Computed values

Crystal; Space group; Functional; Remark; Result
W3MoTe4Se4; P3m1, trigonal; r2SCAN+rVV10 and r2SCAN; signs depend on the cell's orientation; "piezoelectric coefficient e15 0.00 C m⁻²; piezoelectric coefficient e22 0.05 C m⁻²; piezoelectric coefficient e31 0.00 C m⁻²; piezoelectric coefficient e33 0.00 C m⁻²"
HfTi2Ni4Sb4; I-42m, tetragonal; r²SCAN; -; "vibrational Helmholtz free energy at 50 K 34 meV atom⁻¹; vibrational Helmholtz free energy at 100 K 31 meV atom⁻¹; vibrational Helmholtz free energy at 200 K 15 meV atom⁻¹; vibrational Helmholtz free energy at 298 K -12 meV atom⁻¹; vibrational Helmholtz free energy at 600 K -137 meV atom⁻¹; vibrational Helmholtz free energy at 1000 K -363 meV atom⁻¹"